First-principles data

Compound & Theory & Remark & Thermochemical onset at 0 K [eV] \\
\hline
gas-phase dissociative electron attachment e⁻ + SiF3(OMe) → SiF2(OMe) + F⁻ & B2GP-PLYP-D3(BJ)//ωB97X-D3(BJ) & not checked against measurements & 3.62 \\
e + Ta(GeH$_{3}$)Cl$_{4}$ → GeH$_{3}$ + TaCl$_{4}$+ + 2e (dissociative ionization, gas phase) & r2SCAN-D4//ωB97X-D3(BJ) & not checked against measurements & 8.81 \\